Simulation summary

formula	space group	method	result
Cd3ZnTeS3	#25	HSE	mean interatomic distance between tellurium and its 4 nearest neighbouring atoms 2.710 Å
CdHg2ZnTeS3	Cm	r²SCAN	mean interatomic distance between tellurium and its 4 nearest neighbouring atoms 2.727 Å; mean interatomic distance between sulfur and its 4 nearest neighbouring atoms 2.538 Å
Cu4Sn2S2TeSe3	#1	r²SCAN	mean interatomic distance between tellurium and its 4 nearest neighbouring atoms 2.609 Å
MgCdTeS	#6	r²SCAN	mean interatomic distance between tellurium and its 4 nearest neighbouring atoms 2.828 Å; mean interatomic distance between sulfur and its 4 nearest neighbouring atoms 2.544 Å
AgCuZnSiTeSe3	#1	HSE	mean interatomic distance between tellurium and its 4 nearest neighbouring atoms 2.621 Å
Mg2Zn3Se3TeS	#8	r²SCAN	mean interatomic distance between tellurium and its 4 nearest neighbouring atoms 2.679 Å; mean interatomic distance between sulfur and its 4 nearest neighbouring atoms 2.404 Å
Ag2Al2STe3	#5	HSE	mean interatomic distance between tellurium and its 4 nearest neighbouring atoms 2.717 Å
Mg6TeS5	Cm	rVV10	mean interatomic distance between tellurium and its 4 nearest neighbouring atoms 2.840 Å; mean interatomic distance between sulfur and its 4 nearest neighbouring atoms 2.482 Å
MgCu2SiS2TeSe	#1	r²SCAN	mean interatomic distance between tellurium and its 4 nearest neighbouring atoms 2.603 Å